Compound; Space group; Functional; Result
ZnMoN₂; P6₃mc; DFT-r2SCAN; "Mo quadrupolar coupling constant CQ (absolute value) 2.14 MHz; position of the highest-frequency peak in the molybdenum NQR spectrum 0.641 MHz"
TiAu₄Zn; C2/m; DFT-r2SCAN; "Zn quadrupolar coupling constant CQ (absolute value) 5.98 MHz; position of the highest-frequency peak in the zinc NQR spectrum 1.78 MHz"